{"formula": "β-Si3N4(0001) with surface densities of 6.0 nm⁻² for NH2 and 6.0 nm⁻² for NH", "case": "band of the symmetric Mo-Cl stretch of Cl bonded to Mo (one mode per cell) at the reacting site before the step N-MoCl4* + NH3 → N-MoCl3(NH2)* + HCl (earlier: MoCl5 binds at N-H and loses Cl as HCl; one surface proton had also moved), 1.5 nm² per periodic cell", "xc": "DFT-PBEsol", "remark": "such values missed their lab check in r2SCAN+rVV10; less sure, as it couples to atoms that were held", "harmonic wavenumber [cm-1]": 348}
{"formula": "clean Si(001)-2×1", "case": "band of the wag of PH2 bonded to Si (one mode per cell) at the reacting site after the step PH3(g) → PH2* + H* (at the two atoms of one dimer (bare Si and bare Si)), 2.4 nm² cell", "xc": "DFT-PBEsol", "remark": "the product may have lower forms", "harmonic wavenumber [cm-1]": 611}
{"formula": "monoclinic GaInO4Zn", "sg": "P2/m, #10", "case": "O interstitial adjacent to Al on the Zn site, Ga and Zn ordered in rows, charge -1, C1 symmetry, local vibrational mode: the 3rd highest of 5 found about its light atoms, mostly of atoms other than the defect's O and Al", "xc": "RPBE at r2SCAN's lattice", "remark": "its lab check passed, but had no case like this; further local modes may be missing", "harmonic wavenumber (84-site cell, one k-point) [cm-1]": 782}
{"formula": "monoclinic HfO2", "sg": "P21/c", "case": "N on O's site next to Sn on Hf's site, charge +4, at a 3-fold site of O, C1 symmetry, local vibrational mode: the highest of 2", "xc": "DFT-r2SCAN", "remark": "its lab check passed, but had no case like this", "harmonic wavenumber [cm-1]": 1086, "harmonic wavenumber (¹⁵N in place of ¹⁴N at the defect's N) [cm-1]": 1065, "harmonic wavenumber (¹⁸O in place of ¹⁶O at an O 1.35 Å from the defect's N) [cm-1]": 1069}
{"formula": "H-passivated Ge(100)-2×1 surface made up of H–Ge–Ge–H dimers", "case": "band of the symmetric C-H stretch of CH3 bonded to N (mixed with the C-H stretch of CH2 bonded to C and N; the higher in wavenumber of 2 such; one mode per cell) at the reacting site after the step Ge-H* + Hf(NEtMe)4 → Ge-Hf(NEtMe)3* + HNEtMe, 1.3 nm² per periodic cell", "xc": "rev-vdW-DF2", "remark": "the product may have lower forms", "harmonic wavenumber [cm-1]": 2874}
{"formula": "tetragonal HfO4Si", "sg": "I41/amd, #141", "case": "interstitial H adjacent to N on the O site, charge 0, C1 symmetry, local vibrational mode: the 2nd highest of 3, a bend or wag of H across its bond to N", "xc": "RPBE at r2SCAN's lattice", "remark": "may lie within the host's longitudinal optical band", "harmonic wavenumber [cm-1]": 1140}
{"formula": "gaseous PtBr(CO)⁺", "case": "singlet, cation of: bromo(carbonyl)platinum", "xc": "ωB97X-D3(BJ)", "harmonic wavenumber (mode 1 of 6 in ascending order) [cm-1]": 83, "harmonic wavenumber (mode 2 of 6 in ascending order) [cm-1]": 297, "harmonic wavenumber (mode 3 of 6 in ascending order) [cm-1]": 409, "harmonic wavenumber (mode 4 of 6 in ascending order) [cm-1]": 427, "harmonic wavenumber (mode 5 of 6 in ascending order) [cm-1]": 510, "harmonic wavenumber (mode 6 of 6 in ascending order) [cm-1]": 2316}
{"formula": "4H-CSi", "case": "interstitial H adjacent to a C antisite on the Si site, 4H polytype, charge -1, Cs symmetry, local vibrational mode: the 3rd highest of 3, a bend or wag of H across its bond to C", "xc": "RPBE at r2SCAN's lattice", "harmonic wavenumber [cm-1]": 1306}
{"formula": "hydroxylated α-Al2O3(0001) surface with 15.3 bridging OH groups per nm²", "case": "band of the Al-O stretch of OH bonded to two Al (2 modes per cell) at the reacting site before the step O-H* + O-MoF5* → (O)2MoF4* + HF (earlier: MoF6 binds at O-H and loses F as HF), 1.4 nm² per periodic cell", "xc": "DFT-PBEsol", "remark": "such values missed their lab check in r2SCAN+rVV10; less sure, as it couples to atoms that were held", "harmonic wavenumber (intensity-weighted mean) [cm-1]": 683}
{"formula": "Si0.5Ge0.5(100)-(2×1), with one H on each dimer atom", "case": "band of the antisymmetric C-H stretch of CH3 bonded to Si (6 modes per cell) at the reacting site after the step Si-H* + SiMe3(NMe2) → Si-SiMe3* + HNMe2, 1.2 nm² cell", "xc": "DFT-PBEsol", "remark": "one random arrangement of the alloy; the product may have lower forms", "harmonic wavenumber (intensity-weighted mean) [cm-1]": 3033}
{"formula": "OH-terminated α-cristobalite SiO2(101) with 4.9 single Si-OH groups per nm²", "case": "band of the Si-O stretch of O bonded to Hf and Si (mixed with the Hf-O stretch of O bonded to Hf and Si; one mode per cell) at the reacting site after the step Hf-O-H* + ZrCl4 → Hf-O-ZrCl3* + HCl (earlier: HfCl4 binds at O-H and loses Cl as HCl, then H2O replaces the grafted group's Cl with OH, releasing HCl (three times)), 1.6 nm² per periodic cell", "xc": "r2SCAN+rVV10", "remark": "such values missed their lab check in r2SCAN+rVV10; the product may have lower forms", "harmonic wavenumber [cm-1]": 1030, "harmonic wavenumber with D in place of H [cm-1]": 1033}
{"formula": "gaseous CdBr2⁺", "case": "doublet, cation of: cadmium dibromide", "xc": "ωB97X-D3(BJ)", "harmonic wavenumber (mode 1 of 4 in ascending order) [cm-1]": 45, "harmonic wavenumber (mode 2 of 4 in ascending order) [cm-1]": 47, "harmonic wavenumber (mode 3 of 4 in ascending order) [cm-1]": 155, "harmonic wavenumber (mode 4 of 4 in ascending order) [cm-1]": 318}
{"formula": "hydroxylated (111) surface of bixbyite In2O3 with a bridging OH density of 3.4 nm⁻²", "case": "band of the skeletal bend at Mo bonded to Cl and three O (mixed with the skeletal bend at In bonded to six O; 3 modes per cell) at the reacting site after the step O-H* + MoO2Cl2 → O-MoO2Cl* + HCl, 1.8 nm² per periodic cell", "xc": "DFT-PBEsol", "remark": "such values missed their lab check in r2SCAN+rVV10; noisy force constants; the product may have lower forms", "harmonic wavenumber (intensity-weighted mean) [cm-1]": 330}
{"formula": "GaN(0001) with three NH2 and one NH3 per four surface Ga atoms (one adsorbate on each)", "case": "band of the torsion of NH2 bonded to Ga (the 3rd highest in wavenumber of 4 such; 3 modes per cell), 1.0 nm² per periodic cell", "xc": "r2SCAN+rVV10", "remark": "the slab has an unscreened polarization field", "harmonic wavenumber (intensity-weighted mean) [cm-1]": 445, "harmonic wavenumber with D in place of H [cm-1]": 334}
{"formula": "gaseous SiHBr⁺", "case": "doublet, cation of: bromosilylene", "xc": "ωB97X-D3(BJ)", "harmonic wavenumber (mode 1 of 3 in ascending order) [cm-1]": 533, "harmonic wavenumber (mode 2 of 3 in ascending order) [cm-1]": 642, "harmonic wavenumber (mode 3 of 3 in ascending order) [cm-1]": 2132}
{"formula": "gaseous AuF2⁻", "case": "singlet, anion of: gold difluoride", "xc": "ωB97X-D3(BJ)", "harmonic wavenumber (mode 1 of 4 in ascending order) [cm-1]": 173, "harmonic wavenumber (mode 2 of 4 in ascending order) [cm-1]": 174, "harmonic wavenumber (mode 3 of 4 in ascending order) [cm-1]": 489, "harmonic wavenumber (mode 4 of 4 in ascending order) [cm-1]": 524}
{"formula": "otherwise H-covered Si0.25Ge0.75(001)-2×1", "case": "band of the antisymmetric Ge-H stretch of GeH3 bonded to Si (4 modes per cell) at the reacting site after the step Ge2H6(g) → GeH3* + GeH3* (at the two atoms of one dimer (bare Si and bare Si)), 2.5 nm² cell", "xc": "r2SCAN+rVV10", "remark": "the product may have lower forms", "harmonic wavenumber (intensity-weighted mean) [cm-1]": 2137, "anharmonic wavenumber (Morse estimate) [cm-1]": 2060, "harmonic wavenumber with D in place of H [cm-1]": 1524}
{"formula": "HfZrO4", "sg": "Pc", "case": "Y on Hf's site next to interstitial H, polar orthorhombic phase, Hf and Zr in alternate (001) planes, charge -2, C1 symmetry, local vibrational mode: the highest of 3", "xc": "RPBE at r2SCAN's lattice", "harmonic wavenumber [cm-1]": 1477}
{"formula": "hydroxylated wurtzite ZnO(0001), with 5.6 bridging OH per nm²", "case": "band of the O-H stretch of OH bonded to three Zn (one mode per cell) at the reacting site after the step O-H* + SiMe3(NMe2) → O-SiMe3* + HNMe2, 1.1 nm² cell", "xc": "DFT-PBEsol", "remark": "such values missed their lab check in r2SCAN+rVV10; the slab has an unscreened polarization field; the product may have lower forms", "harmonic wavenumber [cm-1]": 3676}
{"formula": "AlN(10-10), with one NH2 on each top Al and one H on each top N", "case": "band of the bend of NH bonded to three Al (the 3rd highest in wavenumber of 4 such; one mode per cell) at the reacting site after the step N-H* + SiMe3(NMe2) → N-SiMe3* + HNMe2, 0.9 nm² cell", "xc": "DFT-PBEsol", "remark": "the product may have lower forms", "harmonic wavenumber [cm-1]": 922}
{"formula": "gaseous IrHF⁻", "case": "triplet, anion of: fluorohydridoiridium", "xc": "ωB97X-D3(BJ)", "harmonic wavenumber (mode 1 of 4 in ascending order) [cm-1]": 438, "harmonic wavenumber (mode 2 of 4 in ascending order) [cm-1]": 440, "harmonic wavenumber (mode 3 of 4 in ascending order) [cm-1]": 464, "harmonic wavenumber (mode 4 of 4 in ascending order) [cm-1]": 2004}